DFT results

| crystal | symmetry | method | remark | heat of formation [eV atom⁻¹] |
|---|---|---|---|---|
| ordered Si₀.₂₅Ge₀.₇₅SSe | P1 | PET-OMAD-S+D3(BJ) (machine-learned potential) | - | -0.4 |
| In4N2PAs | Cm | LDA | doubtful: it includes the strain energy of another functional's geometry | -0.1 |
| Rb₄RhO₄ | C2/m | GGA-PBEsol | - | -1.2 |
| Cu₂ZnSnSe₃S | Cm | MS2 | doubtful: it includes the strain energy of another functional's geometry | -0.4 |
| CsCuF₅ | Immm | GGA-PBEsol | doubtful | -1.7 |
| Cd₂AgSn | F4̄3m | GGA-PBEsol | - | 0.1 |
| AlPO₃Se | P1 | GGA-PBEsol | - | -2.0 |
| ordered ZrSSe₀.₅Te₀.₅ | P3m1 | RPA@r2SCAN | - | -1.5 |
| Mg₃Ru | P6₃/mmc | r²SCAN | - | 0.0 |
| MgCuO₂ | Cmme | GGA-PBEsol | - | -1.7 |
| LiLuNiSn | F4̄3m | OFR2 | - | -0.6 |
| Fe₇CoN₂ | I4/mmm | rev-vdW-DF2 | doubtful: it includes the strain energy of another functional's geometry | -0.1 |
| In₇P₃Bi₂Sb₂ | R3m | GGA-PBEsol | - | 0.0 |
| Li₂BF₅ | I4₁/amd | r2SCAN+D3(BJ) | doubtful: it includes the strain energy of another functional's geometry | -3.2 |
| ordered MgPbS₁.₅Se₀.₅ | R3m | r2SCAN+rVV10 | - | -1.0 |
| chalcopyrite Ga₀.₅Al₀.₅P | - | PET-OMat-S (machine-learned potential) | - | -0.5 |
| Ra₂ZnSeO₆ | Fm3̄m | HSE06 | - | -1.6 |
| MgYAuGa | F4̄3m | PET-MAD-S 1.6 (machine-learned potential) | - | -0.7 |
| CaMn₂Sn₂ | I4/mmm | PET-OMat-S (machine-learned potential) | - | -0.1 |
| Ta₃RuCN₃ | Pm | r2SCAN+SOC | doubtful: it includes the strain energy of another functional's geometry | -0.7 |
| InScO2 | R-3m | RPA@r2SCAN | - | -1.9 |
| Ti2Te5S | Pm | HSE06+D3(BJ) | - | -0.7 |
| SnHfSi₂O₈ | P2/m | N12 | - | -2.5 |
| RbAgS | P-6m2 | GGA-PBEsol | - | -0.7 |
| PtNb2S4Se2 | C2/m | BEEF-vdW | - | -0.8 |
| Hg3ZnSe2Te2 | R3m | r²SCAN | - | -0.3 |
| Rb₃VO₄ | P4̄3m | GGA-PBEsol | - | -2.1 |
| NbTa₃CN₃ | P3m1 | LDA | - | -1.2 |
| LaSF | P6̄m2 | r²SCAN | - | -3.4 |
| ordered LiBa₀.₅Ca₀.₅P | P3̄m1 | RPA@r2SCAN | - | -1.1 |
| Ca₂GeAl | Cmcm | r²SCAN | - | -0.5 |
| CrCu₃Te₄ | P4̄3m | GGA-PBEsol | - | 0.0 |